DFT results

Formula	Space group	System	Theory	Remark	Result
the reaction chain-C6* → 2 CCC* on Al-terminated γ-TiAl(110)	-	chain-C6: a chain of bare carbon atoms	harmonic transition-state theory on rev-vdW-DF2	this method missed its lab check on barriers	log10 k_fwd (s⁻¹) at 200 °C -0.7; log10 k_fwd (s⁻¹) at 300 °C 1.8; log10 k_fwd (s⁻¹) at 400 °C 3.6; log10 of the reverse rate coefficient in s⁻¹ per surface site at 300 °C, for unit coverages of the reacting species -3.5
H_i defect in amorphous In-Zn oxide, cation ratio In:Zn = 1:2	-	N = 156 atoms, sample 3	HISS	a learned potential made the glass; the activation energy is too high, to judge by measurements; the highest saddle's energy is only estimated	long-range E_m from the lowest-energy site in the +1 charge state 1.48 eV
iridium	Fm-3m	freestanding 1.16 nm thick membrane with (100) surface orientation, made, 6 layers of atoms, upper face decorated with ordered nitrogen adatoms at an areal density of 6.7 nm⁻²	PBEsol on rescaled r2SCAN geometries	-	DOS at E_F per conductor atom 1.16 states/(eV atom)
H3O⁺-assisted cleavage of the Si–N bond of Si(NHSiH3)F2-NHSiH3 (a Si3N4 model cluster) by HF in water	-	explicit solvation by 3 extra waters, 1 molar etchant in preassociated form, associative channel	ωB97M-V/SMD//B3LYP-D4	this method missed its lab check	G(reactant complex) − G(separated reactants) at 25 °C 31.6 kJ/mol; ΔG for forming the first intermediate, an adduct, from the separate reactants at 25 °C 33.4 kJ/mol; ΔG(separated reactants → adduct Int2) at 25 °C -13.0 kJ/mol; ΔG(TS3, H transfer) vs. separated reactants at 25 °C 9.7 kJ/mol; Gibbs energy of the third reaction intermediate (adduct) minus the summed Gibbs energies of the individual reactants at 25 °C -10.5 kJ/mol; G_rel of the 4th intermediate (adduct, 25 °C, separated reactants as reference) -75.1 kJ/mol
gas-phase reaction GaCl2(OiPr) → GaCl2(OH) + propene	-	-	PBE0-D3(BJ)	-	imaginary frequency of the transition state (absolute value) 1512 cm⁻¹; internuclear distance of the partially broken C-H bond in the activated complex 1.295 Å; internuclear distance of the partially broken O-C bond in the activated complex 2.066 Å; d_TS(O-H), forming bond 1.350 Å
amorphous In-Ga-Zn oxide (In:Ga:Zn = 1:3:2)	-	O atom (bonded to 3 Ga at 1.86 to 1.89 Å), defect-free, quenched sample 1	r2SCAN	such values missed their lab check; a learned potential made the glass	¹⁷O QCC (C_Q) 5.63 MHz; electric field gradient asymmetry parameter 0.42
lutetium and tantalum co-doped tetragonal-phase Hf0.5Zr0.5O2 (P42/nmc), at 12.5% and 12.5% of cation sites, respectively	-	zero stress, one Hf12Zr12Lu4Ta4O64 special quasirandom structure (SQS)	PBEsol	not checked against measurements	average high-frequency dielectric constant ε_∞ 5.34
As substituting for Si at the coincidence interface of C54 TiSi2(001) with bcc Ta(110)	-	interfacial solute concentration 1 atom per 1.18 nm², surface meshes matched 6:15, azimuthal rotation 10.7°, epitaxial strains in Ta of 1.6% and 0.2%, Miller indices for a < b < c	RPBE	the same calculation in r2SCAN missed its lab check; an idealized interface, with no sites tried inside the Ta; the conductor would break within itself first	Rice-Wang ΔW_sep per solute, solute retained on the cleaved TiSi2 surface (< 0 embrittling) -0.65 eV
TiN(111) surface with a full O monolayer at bulk-continuation N sites, one in three O present as O-H	-	reaction O-[C5H13O2Si]* + MoCl5 → O-MoCl4* + [C5H13O2Si]Cl at a full inhibitor layer of trimethoxy(propyl)silane (bound by Si(nPr)(OMe)3 + H* → SiC5H13O2* + CH4O; 1.8 per nm²), 1.62 nm² of surface per supercell	r2SCAN+rVV10	-	Bader charge on the reacting O atom in the transition state -1.26 e; Bader charge on the reacting Si atom in the transition state 3.16 e; Bader charge on the reacting Mo atom in the transition state 1.76 e; Bader charge on the reacting Cl atom in the transition state -0.76 e
tetragonal Ni12P5	-	relaxed using the r2SCAN functional	LAK	-	ballistic conductance per unit area across the (001) plane 0.560 ×10¹⁵ S/m²; ballistic conductance per unit area across the (100) plane 0.424 ×10¹⁵ S/m²; ballistic conductance per unit area across the (110) plane 0.405 ×10¹⁵ S/m²; ballistic conductance per unit area across the (101) plane 0.552 ×10¹⁵ S/m²; ballistic conductance per unit area across the (111) plane 0.539 ×10¹⁵ S/m²
germanium	-	Sr_Ge, chemical potentials referenced to the elemental phases	HSE06	an unsure finite-size correction; not converged with the cell's size; not checked against measurements	formation energy at the VBM for charge state 0 2.50 eV; formation energy at the VBM for charge state -1 2.74 eV
RuCp2 adsorbed on a free monolayer of WSe2	-	molecularly adsorbed at 0.66 per nm²	r2SCAN+rVV10	-	deformation energy of the substrate 0.00 eV; adsorbate strain energy (distortion/interaction analysis) 0.00 eV; interaction energy between the deformed adsorbate and the deformed surface -0.47 eV; non-local van der Waals contribution to the adsorption energy -0.39 eV